Simulation summary

formula, space group, system, functional, remark, isotropic ⁸⁹Y hyperfine coupling a [MHz], axial ⁸⁹Y hyperfine coupling b (A∥ = a + 2b) [MHz]
cubic yttria, #206, "defect pair of a substitutional F impurity at the O site and a substitutional Hf impurity at the Y site, charge -1, spin 1/2, on the Y site with 6 O at a mean 2.28 Å, about C1 symmetry, nucleus: Y with 5 O at 2.22 to 2.36 Å and 1 F at 2.32 Å, with the most spin", r2SCAN on HSE06 geometries, "hardly checked against measurements for such a metal; the orbital term is left out, and may be large; the isotropic part lacks core polarization", -50.3, -2.97
hexagonal lanthana, #164, "defect pair of a substitutional Al impurity at the La site and a substitutional Y impurity at the La site, charge +1, spin 1/2, about C1 symmetry, nucleus: Y with 7 O at 2.25 to 2.61 Å, part of the defect, 2.47 Å from the atom with the most spin", PBEsol on HSE06 geometries, "a lower, rearranged state exists; the isotropic part lacks core polarization", 5.45, 0.15
zircon (ZrSiO4), -, "substitutional Y impurity at the Zr site, charge +1, spin 1, about C1 symmetry, nucleus: Y with 8 O at 2.20 to 2.61 Å, part of the defect, 2.61 Å from the atom with the most spin", PBEsol on HSE06 geometries, the isotropic part lacks core polarization, 0.46, 0.48
hexagonal germania, -, "substitutional Y impurity at the Ge site, charge 0, spin 1/2, about C1 symmetry, nucleus: Y with 6 O at 2.04 to 3.05 Å, part of the defect, 2.48 Å from the atom with the most spin", r2SCAN on HSE06 geometries, "a lower, rearranged state exists; the isotropic part lacks core polarization", 5.38, 0.12
monoclinic ZrO2, P21/c, "Sc on Zr's site next to Y on Zr's site, charge -1, spin 1/2, about C1 symmetry, nucleus: Y with 7 O at 2.16 to 2.36 Å, part of the defect, 2.36 Å from the atom with the most spin", r2SCAN on HSE06 geometries, this charge is never the stable one; the isotropic part lacks core polarization, 3.69, 0.14